DFT results

TaGa2Al [I-4m2] by hybrid DFT (HSE06) → cell volume per atom 16 Å3/atom
InAl2N3 [P-3m1], under uniaxial strain of +1% in the [1-100] direction by rMS-RPBEl → cell volume per atom 10 Å3/atom
Mg2CdNi3Zn2 [Immm] by hybrid DFT (HSE06) (remark: without LO-TO splitting) → highest-frequency Γ mode without LO–TO splitting 299 cm⁻¹
ordered Sn0.3Ge0.6Si0.1 [R3m] by hybrid DFT (HSE06) → cell volume per atom 26 Å3/atom
Ti3Nb3W2Al4 [I4/mmm] by r2SCAN-L → formation energy per atom -0.2 eV per atom
MgPbZnSe3 [P3m1] by SCAN → reciprocal of the direction-averaged inverse hole effective mass 0.618 m_0
Si3GeTe4I4 [P1] by HSE06+D3(BJ) (remark: doubtful: it includes the strain energy of another functional's geometry) → excess enthalpy over a mechanical mixture of C2/m SiTeI and C2/m GeTeI 0.942 meV per atom
VWP2 [P-3m1] by DFT (r2SCAN) → room-temperature resistivity 21 uOhm cm
Ta2V2Si4SbP3 [I4mm] by SevenNet-0 (machine-learned potential) → formation energy per atom -0.4 eV per atom
BaMgAg2V2O8 [P-3], under uniaxial strain of +0.75% in the [1-100] direction by DFT (r2SCAN) → cell volume per atom 14 Å3/atom
Sc4Au3Tl [R-3m], at 3 GPa by DFT (PBEsol) (remark: without LO-TO splitting) → highest-frequency Γ mode without LO–TO splitting 222 cm⁻¹
Ti3VSi2 [Cmmm] by DFT (r2SCAN) → calculated energy gap 0.0 eV